{"formula": "interstitial H in amorphous In-Si oxide (In:Si = 14:1)", "xc": "HISS", "remark": "a learned potential made the glass; not checked against measurements", "σ[ε(+1/-1)] across samples (lowest-energy site for each q, only the hydride for q = -1) [eV]": 0.20}
{"formula": "oxygen vacancy (V_O) in amorphous gallium zinc oxide with Ga:Zn = 5:1", "xc": "HISS", "remark": "a learned potential made the glass; not checked against measurements", "σ over samples of E(+2/0), each charge state at its most stable site [eV]": 0.13}